DFT results

compound; case; method; remark; result
interstitial H near the Si2N2O/Si(001) interface; 4.5 Å into the amorphous Si2N2O from interface 2, bonded to 1 N at charge +1, bonded to 1 N at charge -1, Fermi level at the VBM of Si, against H2 molecules; r2SCAN; "one site in one model; its depth differs with its charge; not checked against measurements"; formation energy (charge +1) -1.04 eV
Mo((CH3)3CN)(N(CH3)2) adsorbed on Mo/Si-terminated tetragonal MoSi2(110); -; r2SCAN+rVV10//rev-vdW-DF2; the same calculation in rev-vdW-DF2 missed its lab check; formation energy (against Mo(s), CH4(g), NH3(g) and H2(g)) 3.80 eV
CH3CH2CH2CH2 adsorbed on the Ir(100) surface; -; optB88-vdW//rev-vdW-DF2; the same calculation in rev-vdW-DF2 missed its lab check; formation energy (against CH4(g) and H2(g)) 1.61 eV
PH adsorbed on Al/Ru-terminated RuAl(110); -; rev-vdW-DF2; this method missed its lab check; formation energy (against PH3(g) and H2(g)) -1.77 eV
Zn replacing Al near the interface of an amorphous Al2O3 layer on amorphous In3GaZn2O8; 0.3 Å into the amorphous In3GaZn2O8 from interface 1, at a site bonded to 5 O, Fermi level at the VBM of amorphous In3GaZn2O8, against hcp Zn and fcc Al; HISS; "one site in one model; not converged with the cell's size; a hybrid's energy for a metal is a doubtful reference; not checked against measurements"; formation energy (charge +1) 4.38 eV
Ga vacancy (V_Ga) near the heterojunction of pseudomorphic Al0.25Ga0.75N with GaN(0001); 1.0 Å into the Al0.25Ga0.75N from interface 2, the N face, (000-1), of GaN against Al0.25Ga0.75N, at a site bonded to 4 N, Fermi level at the VBM of GaN, against α-Ga; r2SCAN; "one site in one model; the defect moves or rebonds away from this site; not converged with the cell's size; not checked against measurements"; formation energy (charge +3) 7.41 eV
an O vacancy holding one H in amorphous In-Sc oxide (In:Sc = 5:1); mean over sites, Fermi level at the conduction band minimum, against ½O2 and ½H2; r2SCAN; "a learned potential made the glass; not checked against measurements; some of its traps are shallow in r2SCAN, and may ionise in a larger cell; at some sites another trap is over 1 eV lower"; formation energy (charge -1) 5.25 eV
CH2C(CH)NH2 on Al/Cu-terminated θ-CuAl2(101); -; rev-vdW-DF2; "this method missed its lab check; the surface itself rearranges"; formation energy (against CH4(g), NH3(g) and H2(g)) 3.14 eV
Al(CH3)2 adsorbed on Al-terminated Ni2Al3(10-11); -; optB88-vdW//rev-vdW-DF2; the same calculation in rev-vdW-DF2 missed its lab check; formation energy (against Al(s), CH4(g) and H2(g)) 0.30 eV
near-interface oxygen interstitial in SiO2/4H-SiC(11-20); 1.0 Å past interface 2 into the amorphous SiO2, for q = +2 bound to 2 Si, for q = -2 bound to 2 Si, EF at the 4H-SiC valence-band edge, reference O2 molecules; r2SCAN; "one site in one model; includes a wider rearrangement of the stack; the defect moves or rebonds away from this site; its depth differs with its charge; not checked against measurements"; "formation energy (charge +2) -4.23 eV; formation energy (charge +1) -2.84 eV"
SiH3 on Ni-terminated δ-Ni2Si(100) (b < a < c setting) with 5.7 Cl nm⁻² preadsorbed; slab cell with a surface area of 1.05 nm²; RPBE//rev-vdW-DF2; the same calculation in rev-vdW-DF2 missed its lab check on clean surfaces; "formation energy (against SiH4(g) and H2(g)) -0.57 eV; change in adsorption energy from the clean surface (positive if weaker) 0.73 eV"
CH3N adsorbed on Al/Cu-terminated η2-CuAl(001) (axes b < c < a); -; optB88-vdW//rev-vdW-DF2; the same calculation in rev-vdW-DF2 missed its lab check; formation energy (against CH4(g), NH3(g) and H2(g)) 0.37 eV
Si(CH3)2(OC(CF3)(CHC(CF3)(O)))/Cu(111) adsorption system; -; RPBE//rev-vdW-DF2; the same calculation in rev-vdW-DF2 missed its lab check; formation energy (against CH4(g), SiH4(g), H2O(g), HF(g) and H2(g)) 13.39 eV
an O vacancy near the interface of amorphous Al2O3 on ZnO(11-20); 3.1 Å into the amorphous Al2O3 from interface 1, at a site bonded to 4 Al, Fermi level at the VBM of ZnO, against O2 molecules; HSE06; "one site in one model; a lower structure may be missing; not checked against measurements"; formation energy (charge +2) -1.94 eV
BH2 adsorbed on Ru(0001) precovered with 1.3 hfac per nm²; 1.59 nm² cell, hfac: hexafluoroacetylacetonate; RPBE//rev-vdW-DF2; the same calculation in rev-vdW-DF2 missed its lab check on clean surfaces; formation energy (against BH3(g) and H2(g)) -1.78 eV
H interstitial in amorphous In-Al-Zn-O (In:Al:Zn = 3:1:2); site-averaged, EF at the CBM, relative to ½H2; HSE06; "a learned potential made the glass; not checked against measurements"; "formation energy (charge +1) -0.73 eV; formation energy (charge -1, counting only the hydride at -1) 1.10 eV"